Q: What does DFT-r2SCAN give for a sheet of CdTeMoO6?
A: The computed minimum direct band gap is 3.686 eV.

Q: What does DFT-PBE give for Al$_{4}$P$_{3}$As [Amm2, #38]?
A: The electron effective mass is 0.31 m₀.